{"formula": "AlB2-type magnesium diboride", "sg": "P6/mmm", "case": "Sc_{Mg} center, 1 in every 24 substituted", "xc": "HSE", "electronic DOS in a window of about ±0.4 eV centered on the Fermi energy [states/eV per atom]": 0.177}
{"formula": "L12 TiCo3", "sg": "Pm-3m", "case": "Bi_{Ti} center, 1 in every 8 substituted", "xc": "WC", "electronic DOS in a window of about ±0.4 eV centered on the Fermi energy [states/eV per atom]": 1.321, "spin polarization near the Fermi level [%]": -42.87, "maximum local spin moment [μB]": 0.946}
{"formula": "NbCu2", "sg": "P6/mmm", "case": "(11-20) surface, 8.5 Å thick", "xc": "mBEEF", "remark": "doubtful: it includes the strain energy of another functional's geometry", "surface energy σ [J/m²]": 2.19}
{"formula": "BaMg2Au", "case": "(001)-cut slab, thickness t ≈ 13 Å (ordered-cell indices), In substitution at the outermost Mg sites", "xc": "SG4", "electronic DOS in a window of about ±0.2 eV centered on the Fermi energy [states/eV per atom]": 0.710}
{"formula": "Laves phase RbBi2", "case": "In_{Bi} center, 1 in every 16 substituted", "xc": "r²SCAN", "remark": "doubtful: the k-mesh, or the interpolation on it, may be too coarse", "ΔE_sub [eV]": 0.48}
{"formula": "V5MoMn4", "sg": "P4/mmm", "xc": "r²SCAN", "electronic DOS in a window of about ±0.2 eV centered on the Fermi energy [states/eV per atom]": 0.541}
{"formula": "Sc4Pd2NiZn", "sg": "R-3m", "case": "(11-20) surface, 6.9 Å film", "xc": "HSE03", "theoretical E_g [eV]": 0.00}
{"formula": "ordered Ga0.75Al0.25As", "sg": "R3m", "case": "V_{As} (q = 0) center (site 7 of 8), pure-element reservoirs, 48-atom supercell", "xc": "GGA-PBEsol", "energy of formation [eV]": 3.16}
{"formula": "CsCaN3O6", "sg": "R3", "case": "neutral Cs interstitial, 44-atom cell, from the pure elements", "xc": "HSE", "remark": "doubtful: it includes the strain energy of another functional's geometry", "energy of formation [eV]": 2.77}
{"formula": "Pb4Sn4Se2Te3S3", "sg": "Pm", "xc": "DFT-LDA", "remark": "doubtful: it includes the strain energy of another functional's geometry", "formation enthalpy [eV/atom]": -0.40}
{"formula": "ordered NbW0.5Mo0.5", "sg": "Fm-3m", "case": "(110) surface, 9.0 Å thick", "xc": "HSE", "remark": "doubtful: it includes the strain energy of another functional's geometry", "surface energy σ [J/m²]": 2.93}
{"formula": "Sb2SSeTe", "sg": "C2/m", "case": "ultrathin sheet, number of layers: 3", "xc": "HSE06+D3(BJ)", "theoretical direct band gap [eV]": 0.395}
{"formula": "Hg3Se2Te", "sg": "Cc", "xc": "Stillinger-Weber (force field)", "lowest ω_opt(Γ) (< 0 if imaginary) [1/cm]": 42.14}
{"formula": "Sc4HfN4", "sg": "R-3m", "xc": "HSE", "theoretical E_g [eV]": 0.00}
{"formula": "TbRh2Ge2", "sg": "I4/mmm", "xc": "GGA-PBEsol", "electronic DOS in a window of about ±0.2 eV centered on the Fermi energy [states/eV per atom]": 1.679, "spin polarization near the Fermi level [%]": -71.14, "maximum local spin moment [μB]": 5.844, "measured": "ordered moment = 9.4 μB (for Tb)"}
{"formula": "Cu5Zn2Al", "sg": "I4/mmm", "case": "(100) surface, 7.4 Å thick", "xc": "GGA-PBEsol", "surface energy σ [J/m²]": 1.67}
{"formula": "Li2GeF6", "sg": "P42/mnm", "case": "(101) surface, 8.1 Å film", "xc": "HSE", "theoretical direct band gap [eV]": 8.885}
{"formula": "LiNbO3-type zinc metagermanate", "sg": "R3c", "xc": "HSE", "average volume per atom [Å^3/atom]": 9.5}
{"formula": "Sr2TeH2", "sg": "I4/mmm", "case": "(100) surface, 6.2 Å film", "xc": "HSE", "remark": "doubtful: the run may have ended in a false, metastable or unconverged electronic or spin state", "theoretical E_g [eV]": 1.07}
{"formula": "Sc3BiS6", "sg": "P21/m", "case": "(010) surface, 7.5 Å thick", "xc": "r2SCAN+rVV10", "ionisation energy [eV]": 6.01}
{"formula": "Hf8Al", "sg": "I4/mmm", "case": "(001) surface, 4.3 Å thick", "xc": "r²SCAN", "mean distance to the closest neighbouring atom [Å]": 2.863, "film thickness t from the outermost nuclear positions [Å]": 2.032, "separation of the closest pair of atoms [Å]": 2.814}
{"formula": "Tl2CrF6", "sg": "P-3m1", "case": "(10-11) surface, 10.4 Å thick", "xc": "HISS", "EA [eV]": 6.16}
{"formula": "Zr4VCN4", "sg": "Cm", "case": "Ti_{Zr} center (site 4 of 4), 1 in every 12 substituted", "xc": "HSE", "ΔE_sub [eV]": 0.31}
{"formula": "BaMg6Al2", "sg": "P4/mmm", "xc": "HSEsol", "C33 [GPa]": 51.14, "C44 [GPa]": 38.56, "Poisson's ratio (Hill)": 0.212}